Computed values

compound & symmetry & case & method & average volume per atom [A^3/atom] \\
\hline
AgKN$_{2}$O$_{4}$ & Cm & - & SevenNet-l3i5+D3(BJ) (machine-learned potential) & 17 \\
ordered SrHf$_{0.5}$Ti$_{0.5}$O$_{3}$ & Amm2 & (001) plane strained biaxially by -1% & SevenNet-0 (machine-learned potential) & 13 \\
AlCo$_{2}$Mo & Fm-3m & - & DFT (LDA) & 12 \\
GeIn$_{3}$SbS$_{7}$ & P3m1 & - & DFT (LDA) & 21 \\